When Ba2Al4Si3Sn [P-4m2] is calculated with PET-MAD-S 1.6 (machine-learned potential), the stiffness matrix element C44 is 34.50 GPa and the Poisson's ratio from the Hill-averaged bulk and shear moduli is 0.313.
When Sc$_{3}$TiRh$_{2}$ [P4mm] is calculated with PET-OMat-S (machine-learned potential), the stiffness matrix element C44 is 45.79 GPa, the Poisson's ratio from the Hill-averaged bulk and shear moduli is 0.327, the longitudinal sound velocity v$_{l}$ (polycrystalline) is 4.639 km s⁻¹, the transverse elastic wave velocity in the polycrystal is 2.354 km s⁻¹ and the Debye temperature from elastic constants is 296.0 K.
When GaB$_{2}$As$_{2}$Sb [I-4m2] is calculated with PET-OMAD-S (machine-learned potential), the stiffness matrix element C44 is 73.03 GPa, the Poisson's ratio from the Hill-averaged bulk and shear moduli is 0.237, the Vickers hardness H$_{V}$ from an empirical formula is 9.032 GPa, the longitudinal sound velocity v$_{l}$ (polycrystalline) is 5.553 km s⁻¹, the transverse elastic wave velocity in the polycrystal is 3.258 km s⁻¹ and the Debye temperature from elastic constants is 411.6 K.
When La$_{2}$Cu$_{2}$GeZn [P-6m2] is calculated with PET-OMat-S (machine-learned potential) (remark: doubtful: the cell is unstable against strain in DFT), the stiffness matrix element C44 is 10.68 GPa, the Poisson's ratio from the Hill-averaged bulk and shear moduli is 0.373, the longitudinal sound velocity v$_{l}$ (polycrystalline) is 3.642 km s⁻¹, the transverse elastic wave velocity in the polycrystal is 1.638 km s⁻¹ and the Debye temperature from elastic constants is 195.6 K.
When Ca2Ag3 [P-3m1] is calculated with PET-MAD-S 1.6 (machine-learned potential), the stiffness matrix element C44 is 20.75 GPa, the Poisson's ratio from the Hill-averaged bulk and shear moduli is 0.368, the longitudinal sound velocity v$_{l}$ (polycrystalline) is 2.559 km s⁻¹, the transverse elastic wave velocity in the polycrystal is 1.170 km s⁻¹ and the Debye temperature from elastic constants is 131.1 K.
When LuOs$_{2}$Al$_{2}$B [P4/mmm] is calculated with DFT-PBEsol, the stiffness matrix element C44 is 58.32 GPa, the Poisson's ratio from the Hill-averaged bulk and shear moduli is 0.267, the longitudinal sound velocity v$_{l}$ (polycrystalline) is 5.227 km s⁻¹, the transverse elastic wave velocity in the polycrystal is 2.946 km s⁻¹ and the Debye temperature from elastic constants is 391.7 K.
When YLiO$_{2}$ [R-3m] is calculated with MACE-MPA-0 (machine-learned potential), the stiffness matrix element C44 is 1.80 GPa and the Poisson's ratio from the Hill-averaged bulk and shear moduli is 0.388.
We ran PET-MAD-S 1.6 (machine-learned potential) on ordered Ga$_{0.5}$In$_{0.5}$Se [R3m] and found that its stiffness matrix element C44 is 11.25 GPa, its Poisson's ratio from the Hill-averaged bulk and shear moduli is 0.262, its longitudinal sound velocity v$_{l}$ (polycrystalline) is 2.964 km s⁻¹, its transverse elastic wave velocity in the polycrystal is 1.683 km s⁻¹ and its Debye temperature from elastic constants is 189.6 K.
We ran MACE-MPA-0 (machine-learned potential) on In3GaSb4 [I-42m] and found that its stiffness matrix element C44 is 28.31 GPa, its Poisson's ratio from the Hill-averaged bulk and shear moduli is 0.302, its Vickers hardness H$_{V}$ from an empirical formula is 2.970 GPa, its longitudinal sound velocity v$_{l}$ (polycrystalline) is 3.571 km s⁻¹, its transverse elastic wave velocity in the polycrystal is 1.901 km s⁻¹ and its Debye temperature from elastic constants is 194.5 K.
When B$_{2}$CTe [I-42d] is calculated with DFT-PBEsol, the stiffness matrix element C44 is 175.5 GPa, the Poisson's ratio from the Hill-averaged bulk and shear moduli is 0.177, the longitudinal sound velocity v$_{l}$ (polycrystalline) is 7.897 km s⁻¹, the transverse elastic wave velocity in the polycrystal is 4.945 km s⁻¹ and the Debye temperature from elastic constants is 721.2 K.
When Sr$_{2}$AgZn [Fm-3m] is calculated with DFT-PBEsol, the stiffness matrix element C44 is 20.44 GPa, the Drude plasma energy ħω_p averaged over directions is 5.121 eV, the (ρλ)_avg over directions is 11.79 10⁻¹⁶ Ω m², the Poisson's ratio from the Hill-averaged bulk and shear moduli is 0.264, the longitudinal sound velocity v$_{l}$ (polycrystalline) is 3.253 km s⁻¹ and the transverse elastic wave velocity in the polycrystal is 1.843 km s⁻¹.
When Hf$_{4}$ZnP [I422] is calculated with SevenNet-0 (machine-learned potential), the stiffness matrix element C44 is 53.59 GPa, the Poisson's ratio from the Hill-averaged bulk and shear moduli is 0.360, the longitudinal sound velocity v$_{l}$ (polycrystalline) is 4.087 km s⁻¹, the transverse elastic wave velocity in the polycrystal is 1.909 km s⁻¹ and the Debye temperature from elastic constants is 241.3 K.